Crystal	Symmetry	System	Theory	Median mean free path (MFP) of heat-conducting phonons [nm]	Median speed of heat-carrying phonons [km/s]	Median relaxation time τ of the heat carriers [ps]
luzonite-type In0.25Ga0.75P	-	absolute temperature 300 K	r2SCAN	650	2.9	230
LaPS	No. 62	absolute temperature 600 K	r2SCAN	17	2.6	6.4
Bi4O3(BO3)2	No. 14	absolute temperature 300 K	r2SCAN	10	1.8	5.9
SmCuO2	No. 166	absolute temperature 300 K	r2SCAN	110	2.9	34
Y3CuSiS7	No. 173	absolute temperature 600 K	r2SCAN	16	2.8	5.0
TmBi2O4I	No. 123	absolute temperature 300 K	r2SCAN	18	1.9	10
CaFe2O4-type BaHo2O4	-	absolute temperature 600 K	r2SCAN	18	2.5	6.4
Zn3Te2Se	No. 9	absolute temperature 300 K	r2SCAN+rVV10	150	2.1	68
Nb21S8	No. 87	absolute temperature 300 K	r2SCAN	36	2.9	13
MnGaTaO6	No. 102	absolute temperature 300 K	r2SCAN+U	62	3.5	16
Sr6N2Te3	No. 139	absolute temperature 300 K	r2SCAN+rVV10	9.5	1.9	6.2
SrRuTeO6	No. 149	absolute temperature 600 K	r2SCAN	12	2.8	4.0